Simulation summary

Crystal; Case; Functional; Remark; Charge state stable throughout the band gap of amorphous InGaZnO₄ [e]
V_O–SH complex near the a-SiO₂/a-InGaZnO₄ interface (model 2); d_int = 1.2 Å (in a-InGaZnO₄, from interface #1); HSE; "one site in one model; shallow levels aren't counted; the passivant doesn't stay bonded at the defect; includes a wider rearrangement of the stack"; 1